{"compound": "NdBi (neodymium bismuthide)", "space_group": "Fm-3m", "method": "r2SCAN+rVV10", "reflectance (450 nm) [%]": 41, "reflectance (550 nm) [%]": 40, "reflectance (633 nm) [%]": 40, "reflectance (650 nm) [%]": 40}
{"compound": "Ni2CuGe4", "space_group": "R-3m", "method": "r2SCAN", "reflectance (450 nm) [%]": 59, "reflectance (550 nm) [%]": 57, "reflectance (633 nm) [%]": 61, "reflectance (650 nm) [%]": 62}
{"compound": "dhcp aluminum", "space_group": "P6_3/mmc", "method": "r2SCAN", "reflectance (450 nm) [%]": 92, "reflectance (550 nm) [%]": 92, "reflectance (633 nm) [%]": 92, "reflectance (650 nm) [%]": 92}
{"compound": "Ti5Tc4Cu", "space_group": "P4/mmm", "method": "r2SCAN", "reflectance (450 nm) [%]": 56, "reflectance (550 nm) [%]": 55, "reflectance (633 nm) [%]": 54, "reflectance (650 nm) [%]": 54}
{"compound": "Co2AlSi", "space_group": "P4/mmm", "method": "r2SCAN", "reflectance (450 nm) [%]": 44, "reflectance (550 nm) [%]": 39, "reflectance (633 nm) [%]": 35, "reflectance (650 nm) [%]": 34}
{"compound": "La2Rh3Ga5", "space_group": "Ibam", "method": "r2SCAN", "reflectance (450 nm) [%]": 45, "reflectance (550 nm) [%]": 46, "reflectance (633 nm) [%]": 52, "reflectance (650 nm) [%]": 52}
{"compound": "Ti3Co2Rh", "space_group": "P4/mmm", "method": "r2SCAN", "reflectance (450 nm) [%]": 51, "reflectance (550 nm) [%]": 49, "reflectance (633 nm) [%]": 46, "reflectance (650 nm) [%]": 46}
{"compound": "Sc8RhPt2", "space_group": "C2/m", "method": "r2SCAN", "reflectance (450 nm) [%]": 38, "reflectance (550 nm) [%]": 47, "reflectance (633 nm) [%]": 51, "reflectance (650 nm) [%]": 51}
{"compound": "Ca6Mg2Ir", "space_group": "Fm-3m", "method": "r2SCAN", "reflectance (450 nm) [%]": 52, "reflectance (550 nm) [%]": 64, "reflectance (633 nm) [%]": 71, "reflectance (650 nm) [%]": 72}
{"compound": "CaPdGa6", "space_group": "P4/mmm", "method": "r2SCAN", "reflectance (450 nm) [%]": 62, "reflectance (550 nm) [%]": 59, "reflectance (633 nm) [%]": 59, "reflectance (650 nm) [%]": 59}
{"compound": "Nb4AlC2", "space_group": "Cmcm", "method": "r2SCAN", "reflectance (450 nm) [%]": 48, "reflectance (550 nm) [%]": 51, "reflectance (633 nm) [%]": 53, "reflectance (650 nm) [%]": 53}
{"compound": "Hf2TiNi2Pd2P4", "space_group": "Pm", "method": "r2SCAN", "reflectance (450 nm) [%]": 46, "reflectance (550 nm) [%]": 50, "reflectance (633 nm) [%]": 53, "reflectance (650 nm) [%]": 53}
{"compound": "Nb6Si5", "space_group": "Ibam", "method": "r2SCAN", "reflectance (450 nm) [%]": 51, "reflectance (550 nm) [%]": 50, "reflectance (633 nm) [%]": 50, "reflectance (650 nm) [%]": 50}
{"compound": "CaAu2ZnGa", "space_group": "I-4m2", "method": "r2SCAN", "reflectance (450 nm) [%]": 70, "reflectance (550 nm) [%]": 74, "reflectance (633 nm) [%]": 77, "reflectance (650 nm) [%]": 76}
{"compound": "Ca2AgSn2", "space_group": "C2/m", "method": "r2SCAN", "reflectance (450 nm) [%]": 51, "reflectance (550 nm) [%]": 50, "reflectance (633 nm) [%]": 51, "reflectance (650 nm) [%]": 50}
{"compound": "Ca2Sn3", "space_group": "Cmce", "method": "r2SCAN", "reflectance (450 nm) [%]": 58, "reflectance (550 nm) [%]": 52, "reflectance (633 nm) [%]": 54, "reflectance (650 nm) [%]": 55}
{"compound": "MnPt2Zn", "space_group": "P4/mmm", "method": "r2SCAN", "reflectance (450 nm) [%]": 51, "reflectance (550 nm) [%]": 54, "reflectance (633 nm) [%]": 59, "reflectance (650 nm) [%]": 59}
{"compound": "SrLaCo2Si2", "space_group": "P4mm", "method": "r2SCAN", "reflectance (450 nm) [%]": 38, "reflectance (550 nm) [%]": 43, "reflectance (633 nm) [%]": 52, "reflectance (650 nm) [%]": 52}
{"compound": "La2Cu4Ge3Si", "space_group": "P-4m2", "method": "r2SCAN", "reflectance (450 nm) [%]": 51, "reflectance (550 nm) [%]": 50, "reflectance (633 nm) [%]": 50, "reflectance (650 nm) [%]": 50}
{"compound": "La3Ir2Ge4", "space_group": "C2/m", "method": "r2SCAN", "reflectance (450 nm) [%]": 44, "reflectance (550 nm) [%]": 43, "reflectance (633 nm) [%]": 42, "reflectance (650 nm) [%]": 44}
{"compound": "ZrIr3Si2", "space_group": "C2/m", "method": "r2SCAN", "reflectance (450 nm) [%]": 48, "reflectance (550 nm) [%]": 49, "reflectance (633 nm) [%]": 48, "reflectance (650 nm) [%]": 49}
{"compound": "Ta3Nb8", "space_group": "C2/m", "method": "r2SCAN", "reflectance (450 nm) [%]": 53, "reflectance (550 nm) [%]": 49, "reflectance (633 nm) [%]": 51, "reflectance (650 nm) [%]": 53}
{"compound": "HfVPt6", "space_group": "P4/mmm", "method": "r2SCAN", "reflectance (450 nm) [%]": 59, "reflectance (550 nm) [%]": 59, "reflectance (633 nm) [%]": 57, "reflectance (650 nm) [%]": 56}
{"compound": "ScAg4", "space_group": "I4/mmm", "method": "r2SCAN", "reflectance (450 nm) [%]": 52, "reflectance (550 nm) [%]": 53, "reflectance (633 nm) [%]": 52, "reflectance (650 nm) [%]": 54}
{"compound": "HfIrAl", "space_group": "Pnma", "method": "r2SCAN", "reflectance (450 nm) [%]": 48, "reflectance (550 nm) [%]": 48, "reflectance (633 nm) [%]": 52, "reflectance (650 nm) [%]": 52}
{"compound": "Na3Sn4Cl12", "space_group": "Im-3", "method": "r2SCAN+rVV10", "reflectance (450 nm) [%]": 16, "reflectance (550 nm) [%]": 12, "reflectance (633 nm) [%]": 10, "reflectance (650 nm) [%]": 10}
{"compound": "LaCu2Sb2O4S2", "space_group": "I4/mmm", "method": "r2SCAN+rVV10", "reflectance (450 nm) [%]": 24, "reflectance (550 nm) [%]": 26, "reflectance (633 nm) [%]": 24, "reflectance (650 nm) [%]": 24}
{"compound": "CaHfZnSb3", "space_group": "P2_1/m", "method": "r2SCAN+rVV10", "reflectance (450 nm) [%]": 43, "reflectance (550 nm) [%]": 42, "reflectance (633 nm) [%]": 42, "reflectance (650 nm) [%]": 42}
{"compound": "La2AgGa", "space_group": "P4/mmm", "method": "r2SCAN", "reflectance (450 nm) [%]": 55, "reflectance (550 nm) [%]": 59, "reflectance (633 nm) [%]": 63, "reflectance (650 nm) [%]": 63}
{"compound": "TaMnCo4", "space_group": "F-43m", "method": "r2SCAN", "reflectance (450 nm) [%]": 55, "reflectance (550 nm) [%]": 57, "reflectance (633 nm) [%]": 61, "reflectance (650 nm) [%]": 60}
{"compound": "Ca2MgPt4Sb3", "space_group": "P-4m2", "method": "r2SCAN", "reflectance (450 nm) [%]": 37, "reflectance (550 nm) [%]": 49, "reflectance (633 nm) [%]": 48, "reflectance (650 nm) [%]": 49}
{"compound": "Ba2Rh2Ge", "space_group": "C2/c", "method": "r2SCAN", "reflectance (450 nm) [%]": 47, "reflectance (550 nm) [%]": 48, "reflectance (633 nm) [%]": 51, "reflectance (650 nm) [%]": 50}